First-principles data

WC gives IrNiCu [P3m1] (on the lattice of CoNiCu) a density of states N(E) averaged over approximately E_F ± 0.2 eV of 1.122 states/eV per atom, an average Fermi velocity of 2.954 10⁵ m/s, a near-E_F spin polarization of -11.13 % and a largest local magnetic moment (spin contribution) of 0.355 μ_B.
HSE06 predicts that the Mg-Sc-Ir compound MgSc2Ir [P4/mmm, tetragonal] (same cell size and shape as MgSc2Ni) has a density of states N(E) averaged over approximately E_F ± 0.2 eV of 0.481 states/eV per atom.
TM gives the tantalum silicide Ta5Si [R-3m, rhombohedral] (remark: doubtful: the cells may differ in a second way, such as a distortion that only some of them made, so their differences needn't come from the stated change) a density of states N(E) averaged over approximately E_F ± 0.2 eV of 0.782 states/eV per atom.
r²SCAN gives CaAuAl [P-62m] (on the lattice of CaCuAl) a density of states N(E) averaged over approximately E_F ± 0.2 eV of 0.527 states/eV per atom.
r2SCAN+SOC predicts that the Ta-Nb-W-Ru compound TaNb2W2Ru [Cmmm, orthorhombic] has a density of states N(E) averaged over approximately E_F ± 0.2 eV of 0.777 states/eV per atom.
r²SCAN gives RuCuTi2 [Fm-3m] a density of states N(E) averaged over approximately E_F ± 0.2 eV of 0.735 states/eV per atom, an average Fermi velocity of 3.203 10⁵ m/s, an arithmetic mean of the Voigt and Reuss shear moduli of 48.27 GPa, a polycrystalline Young's modulus (Hill) of 133.2 GPa, an elastic stiffness constant C11 of 214.4 GPa and an elastic stiffness constant C12 of 170.2 GPa.
mBEEF predicts that the barium zirconium tantalum oxide Ba2ZrTaO6 [Fm-3m, cubic] (same cell size and shape as Ba2TiTaO6) has a density of states N(E) averaged over approximately E_F ± 0.2 eV of 0.183 states/eV per atom.
PBEsol predicts that the gold chromium oxide Au2CrO2 [P-3m1, trigonal] (+0.5% equibiaxial strain in (0001)) (remark: doubtful) has a density of states N(E) averaged over approximately E_F ± 0.2 eV of 0.486 states/eV per atom.